DFT results

Crystal & Case & Functional & Remark & Transition level above valence band of 4H-SiC (+2/+1) [eV] & Transition level below conduction band of 4H-SiC (+2/+1) [eV] & Transition level above valence band of amorphous SiO2 (+2/+1) [eV] & Transition level below conduction band of amorphous SiO2 (+2/+1) [eV] \\
\hline
Si_C defect near the polar-face SiO2/4H-SiC interface & site bound to 4 Si in 4H-SiC, 1.1 Å from interface 1, where its (0001) silicon face meets SiO2 & HSE06 & one site in one model; one charge is only metastable; this method missed its lab check & -0.16 & 3.30 & 2.01 & 5.46 \\